DFT results

orthorhombic HfPtGe in Pnma
functional: r2SCANh
remark: doubtful: it includes the strain energy of another functional's geometry
energy relative to the F-43m phase: 115.3 meV per atom

tetragonal HfAuIn in P4/nmm
functional: optB86b-vdW
remark: doubtful: it includes the strain energy of another functional's geometry
energy relative to the F-43m phase: 49.81 meV per atom